First-principles data

## cubic FeHfRuSi in F-43m, Mössbauer hyperfine parameters of 57Fe
r2SCAN results
iron isomer shift referenced to α-Fe foil: 0.38 mm/s
Fe quadrupole splitting: 0.00 mm/s

## monoclinic AuC2LaO6 in C2/c
r2SCAN results
enthalpy of formation: -1.87 eV per atom

## monoclinic B2NiO16S4 in C2/c
r2SCAN+U results
enthalpy of formation: -1.67 eV per atom

## Tm4O4(BO3)Cl in P21/c
r2SCAN results
bulk modulus: 113 GPa

## orthorhombic BeTe2Zn in Pmn21
r2SCAN+rVV10 results
C44: 42.2 GPa
C55: 41.6 GPa
C66: 22.1 GPa

## orthorhombic F3KO3Rb2W in Fmm2
r2SCAN shifted to the HSE06 gap results
E_onset (direct absorption, α = 1/μm): 5.80 eV
calculated optical absorption onset relative to E_g: 0.86 eV
E_onset (direct absorption, α = 10/μm): 6.19 eV
α at 589 nm (direct transitions only): 0.00 per μm
η_max of an ideal 0.5 μm thick solar cell (direct transitions only): 0.0 %

## tetragonal Bi2CaMg in P4/nmm
r2SCAN+rVV10 results
CIE L*: 68
a* (CIELAB colour): -6
b*: -11
CIELAB chroma: 12

## trigonal AlF6MnNa in P-31c
HSE06 results
maximum absolute local magnetic moment on Mn (atomic-sphere integration): 4.34 μ_B